First-principles data

[LDA] bilayer of α-In2Se3-type In2S3 (fourfold side down) in AbBcA AcCbA stacking, sites lettered from the bottom, anions in capitals (remark: not checked against measurements; rough, as the gap is nearly or fully closed; a layer's own planes slip at some shifts, so it may keep its form only by symmetry): energy relative to AbBcA BaAcB stacking = 81.82 meV per unit cell, vertical separation between the closest atomic planes of neighboring layers = 3.641 angstrom, change in electrostatic potential from the bottom vacuum to the top vacuum = -2657.7 mV
[HSE06-D3(BJ) on r²SCAN+rVV10 geometries] bilayer of α-In2Se3-type Ga2S3 (fourfold side down) midway between AbBcA BaAcB and AbBcA CbBaC stacking, sites lettered from the bottom, anions in capitals (remark: not checked against measurements; sensitive to the layer spacing, which this method didn't relax): energy relative to AbBcA BaAcB stacking = 21.11 meV per unit cell